{"compound": "β-TaON", "space_group": "P2₁/c, No. 14", "method": "r²SCAN+rVV10 with independent particles and HSE06's gap, where absorption reaches 1 per μm", "remark": "by direct transitions alone, 0.32 eV above the indirect gap", "photon energy at which absorption reaches 1 per μm [eV]": 3.45}
{"compound": "O6 Pb1 Ti2", "space_group": "Pbcn, No. 60", "system": "gap: HSE06, wavelength: 589, thickness: 500", "method": "r²SCAN with independent particles and HSE06's gap, where absorption reaches 1 per μm", "remark": "by direct transitions alone, 0.18 eV above the indirect gap", "photon energy at which absorption reaches 1 per μm [eV]": 3.60}
{"compound": "CaGe2O5", "space_group": "Pbam", "method": "r²SCAN with independent particles and HSE06's gap, where absorption reaches 1 per μm", "photon energy at which absorption reaches 1 per μm [eV]": 5.11}
{"compound": "Sb1 Se2", "space_group": "C2/m, No. 12", "system": "gap: HSE06, wavelength: 589, thickness: 500", "method": "r²SCAN with independent particles and HSE06's gap, where absorption reaches 1 per μm", "remark": "by direct transitions alone, 0.18 eV above the indirect gap", "photon energy at which absorption reaches 1 per μm [eV]": 1.48}
{"compound": "In1 S3 Si1", "space_group": "P3̄1m, No. 162", "system": "gap: HSE06, wavelength: 589, thickness: 500", "method": "r²SCAN with independent particles and HSE06's gap, where absorption reaches 1 per μm", "remark": "by direct transitions alone, 0.44 eV above the indirect gap", "photon energy at which absorption reaches 1 per μm [eV]": 3.00}
{"compound": "Cu2 Fe1 Na3 O6", "space_group": "C2/m, No. 12", "method": "r²SCAN+U with independent particles and r²SCAN+U's gap, where absorption reaches 1 per μm", "remark": "by direct transitions alone, 0.22 eV above the indirect gap", "photon energy at which absorption reaches 1 per μm [eV]": 0.32}
{"compound": "MgGa2SiN4", "space_group": "Pmn21", "method": "an independent-particle absorption spectrum (r²SCAN, shifted to G0W0's gap)", "remark": "by direct transitions alone, 0.12 eV above the indirect gap", "photon energy at which absorption reaches 1 per μm [eV]": 5.06}
{"compound": "cubic double perovskite Sr₂AlTaO₆", "method": "r²SCAN with independent particles and HSE06's gap, where absorption reaches 1 per μm", "photon energy at which absorption reaches 1 per μm [eV]": 5.58}
{"compound": "O5 Ta2", "space_group": "Pmmn, No. 59", "method": "r²SCAN with independent particles and HSE06's gap, where absorption reaches 1 per μm", "remark": "by direct transitions alone, 0.93 eV above the indirect gap", "photon energy at which absorption reaches 1 per μm [eV]": 4.78}
{"compound": "spinel CdFe2O4", "space_group": "Fd-3m", "system": "gap: HSE06, wavelength: 589, thickness: 30", "method": "r²SCAN+U with independent particles and HSE06's gap, where absorption reaches 1 per μm", "remark": "by direct transitions alone, 0.08 eV above the indirect gap", "photon energy at which absorption reaches 1 per μm [eV]": 3.47}
{"compound": "Ca1 Mo1 O3", "space_group": "Pnma, No. 62", "method": "r²SCAN+U with independent particles and r²SCAN+U's gap, where absorption reaches 1 per μm", "remark": "by direct transitions alone, 0.22 eV above the indirect gap", "photon energy at which absorption reaches 1 per μm [eV]": 1.48}
{"compound": "BeGeP2", "space_group": "I-42d", "method": "r²SCAN with independent particles and HSE06's gap, where absorption reaches 1 per μm", "remark": "by direct transitions alone, 1.27 eV above the indirect gap", "photon energy at which absorption reaches 1 per μm [eV]": 2.87}
{"compound": "Al1 Cu1 Ge1 S4", "space_group": "I4̄, No. 82", "system": "gap: own, wavelength: 193, thickness: 500", "method": "r²SCAN with independent particles and r²SCAN's gap, where absorption reaches 1 per μm", "remark": "by direct transitions alone, 0.26 eV above the indirect gap", "photon energy at which absorption reaches 1 per μm [eV]": 2.32}
{"compound": "MgBeSn2As4", "space_group": "I-4", "method": "an independent-particle absorption spectrum (r²SCAN+rVV10, shifted to G0W0's gap)", "photon energy at which absorption reaches 1 per μm [eV]": 1.48, "long-wave birefringence by independent particles": 0.048, "spread of the onset of absorption between polarisations [eV]": 0.10, "long-wave refractive index by independent particles": 3.20, "electronic permittivity by independent particles": 10.23, "theoretical height of the onset of absorption above the band gap [eV]": 0.07}
{"compound": "α-Bi₂O₂(SeO₃)", "method": "r²SCAN with independent particles and HSE06's gap, where absorption reaches 1 per μm", "remark": "by direct transitions alone, 0.26 eV above the indirect gap", "photon energy at which absorption reaches 1 per μm [eV]": 4.48}
{"compound": "Al1 In1 O3", "space_group": "P6₃/mmc, No. 194", "method": "r²SCAN with independent particles and HSE06's gap, where absorption reaches 1 per μm", "remark": "by direct transitions alone, 0.34 eV above the indirect gap", "photon energy at which absorption reaches 1 per μm [eV]": 4.45}